With a collision-limit estimate on ωB97M-V//PBE0-D3(BJ), we obtain for the gas-phase reaction TaCl4(NMe2) → TaCl3(NMe2) + Cl (remark: not checked against measurements) a log10 of an upper bound on the high-pressure rate constant in s⁻¹ (200 °C) of -22.6, a log10 of an upper bound on the high-pressure rate constant in s⁻¹ (300 °C) of -15.7 and a log10 of an upper bound on the high-pressure rate constant in s⁻¹ (400 °C) of -10.9. Calculations on the gas-phase reaction Sn(NMe2)2(OiPr)2 → Sn(NMe2)2(OiPr) + OiPr with a collision-limit estimate on CCSD(T)//PBE0-D3(BJ) (remark: not checked against measurements) yield a log10 of an upper bound on the high-pressure rate constant in s⁻¹ (200 °C) of -15.8, a log10 of an upper bound on the high-pressure rate constant in s⁻¹ (300 °C) of -9.4 and a log10 of an upper bound on the high-pressure rate constant in s⁻¹ (400 °C) of -4.9. Calculations on the gas-phase reaction Y(EtCp)3 → Y(EtCp)2 + EtCp with a collision-limit estimate on PBE0-D3(BJ) (remark: not checked against measurements) yield a log10 of an upper bound on the high-pressure rate constant in s⁻¹ (200 °C) of -20.9, a log10 of an upper bound on the high-pressure rate constant in s⁻¹ (300 °C) of -13.5 and a log10 of an upper bound on the high-pressure rate constant in s⁻¹ (400 °C) of -8.4. With a collision-limit estimate on CCSD(T)//PBE0-D3(BJ), we obtain for the gas-phase reaction LiH → Li + H (remark: not checked against measurements) a log10 of an upper bound on the high-pressure rate constant in s⁻¹ (200 °C) of -11.3, a log10 of an upper bound on the high-pressure rate constant in s⁻¹ (300 °C) of -6.7 and a log10 of an upper bound on the high-pressure rate constant in s⁻¹ (400 °C) of -3.5. With a collision-limit estimate on ωB97M(2)//PBE0-D3(BJ), we obtain for the gas-phase reaction InMe2(OtBu) → InMe2 + OtBu (remark: not checked against measurements) a log10 of an upper bound on the high-pressure rate constant in s⁻¹ (200 °C) of -18.8, a log10 of an upper bound on the high-pressure rate constant in s⁻¹ (300 °C) of -12.1 and a log10 of an upper bound on the high-pressure rate constant in s⁻¹ (400 °C) of -7.4. With a collision-limit estimate on CCSD(T)//PBE0-D3(BJ), we obtain for the gas-phase reaction InF2(OH) → InF(OH) + F (remark: not checked against measurements) a log10 of an upper bound on the high-pressure rate constant in s⁻¹ (200 °C) of -31.1, a log10 of an upper bound on the high-pressure rate constant in s⁻¹ (300 °C) of -22.7 and a log10 of an upper bound on the high-pressure rate constant in s⁻¹ (400 °C) of -16.8. Calculations on the gas-phase reaction AsCl2(SMe) → AsCl2 + SMe with a collision-limit estimate on ωB97M-V//PBE0-D3(BJ) (remark: not checked against measurements) yield a log10 of an upper bound on the high-pressure rate constant in s⁻¹ (200 °C) of -7.5, a log10 of an upper bound on the high-pressure rate constant in s⁻¹ (300 °C) of -2.9 and a log10 of an upper bound on the high-pressure rate constant in s⁻¹ (400 °C) of 0.3. With a collision-limit estimate on PBE0-D3(BJ), we obtain for the gas-phase reaction TiH(NMe2)3 → Ti(NMe2)3 + H (remark: not checked against measurements) a log10 of an upper bound on the high-pressure rate constant in s⁻¹ (200 °C) of -13.2, a log10 of an upper bound on the high-pressure rate constant in s⁻¹ (300 °C) of -8.0 and a log10 of an upper bound on the high-pressure rate constant in s⁻¹ (400 °C) of -4.3.